Calculated properties

crystal; space group; case; theory; remark; result
ZrMoN; P4/nmm; interstitial N; r2SCAN; -; "binding energy (BE) of one additional N atom 0.54 eV; V(host + one N atom) − V(host) 5.4 Å3; change in the cell's net magnetic moment due to a single nitrogen interstitial 0.00 Bohr magnetons"
Ru2Ge3; P-4c2, #116; N in an interstitial position; r2SCAN; -; binding energy (BE) of one additional N atom -3.05 eV
delta-strontium metasilicate; -; N in an interstitial position; r2SCAN; with the framework broken; binding energy (BE) of one additional N atom -4.14 eV
Mg2As2O7·2H2O; P21/c, #14; N in an interstitial position; r2SCAN; with one O atom pushed out of its site, with the framework broken; binding energy (BE) of one additional N atom -3.65 eV